| Formula | Case | Functional | Wiberg bond order between the central Si and the leaving P | IAO-derived charge of the silicon center [e] | Partial charge on the leaving phosphorus from intrinsic atomic orbital analysis [e] |
|---|---|---|---|---|---|
| intermediate in the aqueous oxidation of the Si-P bond of SiH2(OH)-PH2 (a cluster model of phosphorus-doped silicon) by H2O2 with HF | 3 further explicit waters, etchant at 1 mol/L, its parts already together, multistep oxidation; at this point: adduct | ωB97M-V/SMD//B3LYP-D4 | 0.96 | 0.97 | -0.17 |